Computed values

When AlMe2(OiPr) adsorbed on Si(110), with one H on each top Si atom (coverage 0.80 × 10¹⁴ cm⁻², molecular state) is calculated with r2SCAN+rVV10, the shortest bond length between an Al atom of the adsorbate and an H atom of the surface is 2.21 angstrom.

When AlMe3 on H-terminated Ge(100)-(2×1) with one H per dimer atom (coverage 0.78 × 10¹⁴ cm⁻², molecular state) is calculated with r2SCAN+rVV10, the shortest bond length between an Al atom of the adsorbate and an H atom of the surface is 1.98 angstrom and the largest change in Al–C bond distance upon adsorption is 0.015 angstrom.